{"formula": "C11H12N2O4S", "sg": "P-1", "xc": "r²SCAN+rVV10 shifted to the HSE06 gap", "refractive index at 589 nm (at 33° from a)": 1.59, "refractive index at 589 nm (at 11° from b)": 1.88, "refractive index at 589 nm (at 49° from c)": 1.90}
{"formula": "BaSn2O3", "sg": "Cmcm", "xc": "r²SCAN shifted to the HSE06 gap", "refractive index at 589 nm (along a)": 2.60, "refractive index at 589 nm (along b)": 2.34, "refractive index at 589 nm (along c)": 2.62}
{"formula": "BiMgO6Ru", "sg": "P-31c", "xc": "r²SCAN shifted to the HSE06 gap", "refractive index at 589 nm (across c)": 4.20, "refractive index at 589 nm (along c)": 2.78}
{"formula": "F10I6Rb6Sn5", "sg": "C2/m", "xc": "r²SCAN+rVV10 shifted to the HSE06 gap", "refractive index at 589 nm (at 48° from c)": 2.00, "refractive index at 589 nm (at 29° from a)": 2.21, "refractive index at 589 nm (along b)": 3.33}